| Compound | Case | Functional | Remark | Result |
|---|---|---|---|---|
| pristine (001) facet of C54-type TiSi$_{2}$ | O atom (bonded to C and Ti, and to Ti of the surface; one of 2 alike) of intact adsorbed Ti(OiPr)4, surface concentration Γ = 0.64 nm⁻² | r2SCAN ΔSCF on r2SCAN+rVV10 geometries | its lab check passed, but had no case like this; the thin slab distorts; the surface is metastable, as it has a lower form | core-level O 1s binding energy (from the Fermi level, calibrated to one measured line) 531.32 eV |
| interstitial O in amorphous In-Zn oxide (In:Zn = 2:1) | at a site where it rests at charge 0 as a peroxide ion, with O bonded to In at 2.16 Å, In at 2.36 Å, In at 2.43 Å, In at 2.57 Å, and O bonded to In at 2.20 Å, In at 2.31 Å | HSE06 (relaxed in HSE06) | a learned potential made the glass; not checked against measurements, and a related check on crystals missed; one site in one model; includes a lasting rearrangement of the glass; a lower form of another sort isn't counted | effective correlation energy U -0.95 eV |
| fluorinated monoclinic ZrO2(-111), with 18.0 F per nm² | reaction Zr* + 4 F* + 2 pyridine(g) → Zr vacancy + ZrF4(py)2(g) (py = pyridine) at a top Zr atom (originally bonded to 6 F; already out on the surface, 6.4 Å from its lattice site), in a rebuilt form of the surface, 1.33 nm² cell | ωB97M-V//r2SCAN+rVV10 | not checked against measurements; the surface has many rebuilt forms, and lower ones may exist; the surface is metastable, as it has a lower form | overall reaction energy per atom removed 0.37 eV |
| nitrided SiO2 on the polar faces of 4H-SiC | Si atom (bonded to 2 O at 1.62 to 1.63 Å and 2 N at 1.67 to 1.92 Å; 2.5 Å from the defect's centre; 1.7 Å into the amorphous SiO2 from the interface at the Si face (0001) of 4H-SiC) at an O vacancy (charge +2; 3.9 Å into the amorphous SiO2 from the interface at the Si face (0001) of 4H-SiC) in a stack | PBEsol ΔSCF on HSE06 geometries | atoms' shifts narrowly missed their lab check; one small model of the interface; the frozen core made Si's shifts 12% too large in test molecules; includes this model's interface dipole | final-state (screening) part of the Si 2p shift (relative to the mean line inside the 4H-SiC without the defect) 0.71 eV |
| gas-phase ligand-exchange pathway from Si(CH$_{3}$)$_{4}$ + SiH$_{3}$N(CH$_{3}$)$_{2}$ to Si(CH$_{3}$)$_{3}$(N(CH$_{3}$)$_{2}$) + SiH$_{3}$CH$_{3}$ | - | PBE0-D3(BJ)//ωB97X-D3(BJ) | not checked against measurements | activation enthalpy at 298 K (from separated reactants, singlet path) 205.9 kJ/mol |
| gas–solid reaction 5 Mo(CO)6(g) + 3 SiHCl3(g) + 3 H2(g) → Mo5Si3(s) + 30 CO(g) + 9 HCl(g) | - | rev-vdW-DF2 | this method missed its lab check, putting depositions too far uphill | electronic reaction energy 28.99 eV; reaction free energy with each gas at 1 bar (200 °C) 8.23 eV; reaction free energy with each gas at 1 bar (300 °C) 4.25 eV; reaction free energy with each gas at 1 bar (400 °C) 0.34 eV |
| cleavage of the Si–N bond by aqueous H$_{2}$F$_{3}$⁻ in the Si(CH$_{3}$)(NH$_{2}$)$_{2}$-NHSiH$_{3}$ cluster model of SiCN | associative pathway, 3 additional explicit waters, etchant concentration 1 mol/L | r2SCAN-D4/SMD//B3LYP-D4 | this method missed its lab check; probably overstates the barrier, as another protonated group would leave first; ωB97M-V's Si-N barriers are far below those from measured etch rates | Gibbs energy barrier at 25 °C (largest rise from the reactants or any minimum reached first) 38.9 kJ/mol; log10 of the Eyring rate per bond in s⁻¹ (25 °C, 1 mol/L of etchant) 6.0 |
| gaseous Y(NMe2)3 | name: tris(dimethylamido)yttrium | B2GP-PLYP-D3(BJ)//ωB97X-D3(BJ) | not checked against measurements | vertical ionization energy 7.41 eV; adiabatic ionization energy 6.83 eV; vertical electron affinity 0.14 eV; adiabatic electron affinity 0.45 eV; anion vertical detachment energy 0.63 eV |